Calculated properties

We ran HSE06 ΔSCF on r2SCAN+rVV10 geometries on a C atom (bonded to 3 H and N; one of 2 alike) of intact adsorbed HNMe2 on fluorinated m-HfO<sub>2</sub>(001) with 7.6 bridging F/nm² (coverage = 0.95/nm2) (remark: its lab check passed, but had no case like this; one of several forms of this termination; the surface is metastable, as it has a lower form) and found that its C 1s core-level binding energy (CLBE, from the surface's pre-adsorption vacuum level, aligned to one measured peak) is 291.51 eV.
We ran r2SCAN ΔSCF on r2SCAN+rVV10 geometries on a C atom (in CH3AlCl; bonded to 3 H and Al) of reacted AlMe2Cl (split into CH3AlCl2 (with Cl from the slab, on Cl) and CH3 (on Si)) on (101) facet of SiO<sub>2</sub> in the α-cristobalite phase capped with 4.9 Cl per nm² (coverage = 0.61/nm2) (remark: its lab check passed, but had no case like this; other products may be lower) and found that its C 1s core-level binding energy (CLBE, from the surface's pre-adsorption vacuum level, aligned to one measured peak) is 289.11 eV.
We ran HSE06 ΔSCF on r2SCAN+rVV10 geometries on a C atom (in a molecule with no bond to the surface; bonded to 2 H, O and C) of intact adsorbed SiMe3(OEt) on hydroxylated α-Al<sub>2</sub>O<sub>3</sub>(0001) slab carrying 15.3 bridging OH groups per square nanometer of surface (coverage = 0.73/nm2) (remark: its lab check passed, but had no case like this) and found that its C 1s core-level binding energy (CLBE, from the surface's pre-adsorption vacuum level, aligned to one measured peak) is 291.29 eV.